Computed values

| Compound | System | Functional | ⟨Z*⟩ of Al [e] | ⟨Z*⟩ of Hf [e] | ⟨Z*⟩ of Zr [e] | ⟨Z*⟩ of Ti [e] | ⟨Z*⟩ of O [e] |
|---|---|---|---|---|---|---|---|
| Hf0.5Zr0.5O2 (polar orthorhombic, Pca2_1) co-doped with Al on 6.25% and Ti on 3.12% of cation sites, with charge-compensating vacancies on 1.56% of the O sublattice | fully relaxed, single Zr15Hf14Al2TiO63 SQS | r²SCAN+rVV10 | 3.35 | 5.22 | 5.30 | 5.25 | -2.61 |